Q: What does r2SCAN meta-GGA give for Pd4Au3Sb2 [#12]?
A: The mean Bader charge (Pd) is -0.15 e, the mean Bader charge (Au) is -0.21 e and the mean Bader charge (Sb) is 0.61 e.

Q: What does r2SCAN meta-GGA give for Ca2Cu2Sn [#71]?
A: The mean Bader charge (Ca) is 1.34 e, the mean Bader charge (Cu) is -0.74 e and the mean Bader charge (Sn) is -1.20 e.

Q: What does r2SCAN meta-GGA give for Bi3AlO6 [#36]?
A: The mean Bader charge (Bi) is 1.95 e, the mean Bader charge (Al) is 2.54 e and the mean Bader charge (O) is -1.40 e.

Q: What does r2SCAN meta-GGA give for CmZr2F12 [#12]?
A: The mean Bader charge (Cm) is 2.72 e, the mean Bader charge (Zr) is 2.93 e and the mean Bader charge (F) is -0.71 e.

Q: What does r2SCAN meta-GGA give for Ca3Cu11 [Immm]?
A: The mean Bader charge (Ca) is 1.38 e and the mean Bader charge (Cu) is -0.38 e.

Q: What does r²SCAN+rVV10 give for Pd3AuTe6 [#146]?
A: The mean Bader charge (Pd) is -0.15 e, the mean Bader charge (Au) is -0.24 e and the mean Bader charge (Te) is 0.11 e.

Q: What does r²SCAN+rVV10 give for C29H28O4 [#82]?
A: The mean Bader charge (C) is 0.11 e, the mean Bader charge (H) is 0.05 e and the mean Bader charge (O) is -1.17 e.

Q: What does r2SCAN meta-GGA give for andalusite-type Al2GeO5?
A: The mean Bader charge (Al) is 2.59 e, the mean Bader charge (Ge) is 2.52 e and the mean Bader charge (O) is -1.54 e.